DFT results

NiTa (space group P4/nmm, #129), +1.5% (001) biaxial strain, out-of-plane dimension fixed by HSE → computed Eg 0.00 eV
HgCd2SSe2 (space group P3m1) by PBEsol+D3 → modulus of rigidity (Hill average) 12.42 GPa, Hill Young's modulus EH 34.81 GPa, C11 80.60 GPa, C12 50.33 GPa, C13 46.35 GPa, C33 85.15 GPa